{"formula": "La2Y2PSbBi2", "sg": "P2/m", "case": "ε_biax = -1.2% in the (100) plane", "xc": "r2SCAN", "remark": "without LO-TO splitting", "ω_max(Γ) [cm⁻¹]": 227}
{"formula": "NiCoS2", "sg": "R-3m", "xc": "r2SCAN", "remark": "without LO-TO splitting", "ω_max(Γ) [cm⁻¹]": 444}
{"formula": "ZnAlAsSe", "sg": "R3m", "xc": "SevenNet-0+D3(BJ) (machine-learned potential)", "remark": "without LO-TO splitting", "ω_max(Γ) [cm⁻¹]": 304}
{"formula": "Ru4GeSi3", "sg": "R3", "xc": "PBEsol", "remark": "without LO-TO splitting", "ω_max(Γ) [cm⁻¹]": 435}
{"formula": "LuY2Cu", "sg": "P4/mmm", "xc": "PBEsol", "remark": "without LO-TO splitting", "ω_max(Γ) [cm⁻¹]": 133}
{"formula": "LaWF6", "sg": "Fm-3m", "case": "in the ScWF6 lattice", "xc": "SevenNet-0 (machine-learned potential)", "remark": "without LO-TO splitting", "ω_max(Γ) [cm⁻¹]": 942}
{"formula": "NiZn2Si", "sg": "I-4m2", "case": "in the NiCu2Si lattice", "xc": "PBEsol", "remark": "without LO-TO splitting", "ω_max(Γ) [cm⁻¹]": 326}
{"formula": "Sn2V2CGe3", "sg": "Pmm2", "xc": "r2SCAN", "remark": "doubtful: it relaxed to a cell whose proportions differ from the given one's by over 8%; without LO-TO splitting", "ω_max(Γ) [cm⁻¹]": 615}
{"formula": "V2MoFe", "sg": "Fm-3m", "xc": "PBEsol", "remark": "without LO-TO splitting", "ω_max(Γ) [cm⁻¹]": 269}
{"formula": "Pb2HfOS3", "sg": "Immm", "case": "on the lattice of Ba2HfOS3", "xc": "PBEsol", "remark": "doubtful: two programs disagree under PBEsol; without LO-TO splitting", "ω_max(Γ) [cm⁻¹]": 365}
{"formula": "Sr2CdSb2", "sg": "Cmc21", "case": "uniaxially strained by +0.5% along [001]", "xc": "PBEsol", "remark": "without LO-TO splitting", "ω_max(Γ) [cm⁻¹]": 153}
{"formula": "Mg2Cd3S3Te2", "sg": "R3m", "case": "uniaxially strained by +0.8% along [11-20]", "xc": "PET-OMat-S+D3(BJ) (machine-learned potential)", "remark": "without LO-TO splitting", "ω_max(Γ) [cm⁻¹]": 370}
{"formula": "Ca2HgF6", "sg": "Immm", "case": "+2.4% equibiaxial strain in (001), other strain components zero", "xc": "PBEsol", "remark": "without LO-TO splitting", "ω_max(Γ) [cm⁻¹]": 344}
{"formula": "Ni2Al3", "sg": "I4/mmm", "xc": "HSE06", "remark": "without LO-TO splitting", "ω_max(Γ) [cm⁻¹]": 387}
{"formula": "SrBeSbH", "sg": "P3m1", "case": "uniaxially strained by +3% along [0001]", "xc": "PET-MAD-S 1.6 (machine-learned potential)", "remark": "without LO-TO splitting", "ω_max(Γ) [cm⁻¹]": 1470}
{"formula": "In5P3AsSb", "sg": "Cm", "case": "+2.25% biaxial strain in the (001) plane, other dimensions held", "xc": "PET-MAD-S 1.6 (machine-learned potential)", "remark": "without LO-TO splitting", "ω_max(Γ) [cm⁻¹]": 305}